{"compound": "ScTaC", "space_group": "#156", "method": "rev-vdW-DF2", "calculated density [g/cm3]": 8.76, "Fermi-level density of states [per eV per atom]": 0.801}